cubic antiperovskite Ba3NAs, uniaxial [111] strain of +1%, laterally clamped by PBE0 → theoretical lowest direct bandgap 0.887 eV
CuBiS2 in R3m, #160 by PET-OMat-S (machine-learned potential) → heat of formation -0.12 eV atom⁻¹ [experimental value: CuBiS2 (Pnma): formation enthalpy -138.2 kJ/mol (298 K, EMF)]
Ga3ScO6 in R32, #155 by DFT-PBE → heat of formation -2.19 eV atom⁻¹
ZrPtNi2Si4 in Pm, #6, external pressure of 8 GPa by DFT (r2SCAN) → mean density of states in a window of roughly ±0.2 eV centred on EF 0.339 states/eV per atom
GaB5N5P in Amm2 by PBE+D3(BJ) → theoretical lowest direct bandgap 1.148 eV
InAl2P3 in P3m1, #156 by DFT-PBE → theoretical lowest direct bandgap 1.691 eV
ordered InP0.5Sb0.5 in P3m1, #156 by MACE-MPA-0 (machine-learned potential) → average volume per atom 31.2 Å³ per atom
Cs2AgScCl6 in Fm-3m by DFT-PBE (remark: without LO-TO splitting) → highest optical phonon frequency at Γ 277 1/cm